transition-state theory on optB88-vdW//r2SCAN+rVV10 (no better than guessing on published processes) gives the initial uptake of tricarbonyl(trimethylenemethane)ruthenium after the inhibitor 3-hexyne (100 Pa; a full layer wherever it stays) on bare Co(0001) as against amorphous SiO₂ with 4.1 × 10¹⁴ OH/cm² (precursor gas at 10 Pa) (remark: r2SCAN+rVV10 missed its lab check on sticking probabilities; first steps on ideal surfaces, not a film's selectivity; one patch of a glass that a learned potential made; the limits are for a further step that takes 1 s or no time; the reference surface relaxed to a lower form; the slab has a lower form; this approach missed its lab check on selectivity; uptake on Co(0001) is rough) a lower limit of log10 of the uptake rate on Co(0001) over that on SiO2 (250 °C) of -19.2, a lower limit of log10 of the uptake rate on Co(0001) over that on SiO2 (350 °C) of -16.2, a upper limit of log10 of the uptake rate on Co(0001) over that on SiO2 (250 °C) of -16.9 and a upper limit of log10 of the uptake rate on Co(0001) over that on SiO2 (350 °C) of -12.3.